Calculated properties

Q: What does PBEsol give for MgSe₂ (No. 166) (+3.6% (0001) biaxial strain, out-of-plane dimension fixed)?
A: The D(E) averaged from about 0.2 eV below to about 0.2 eV above E_F is 0.107 states/eV per atom, the energy difference ΔE with respect to the unstrained lattice is 18.97 meV atom⁻¹ and the mean biaxial stress (tension positive) is 3.188 GPa.

Task: estimate the r²SCAN+SOC result for Pt2Au (P-3m1).
Answer: D(E) averaged from about 0.2 eV below to about 0.2 eV above E_F 1.024 states/eV per atom and ⟨v_F⟩ 4.127 10⁵ m/s